DFT results

According to r2SCAN, the W2CoB2 (0 1 0) surface (space group Immm, no. 71) (NM calculation) has a surface energy γ of 3.51 J/m^2.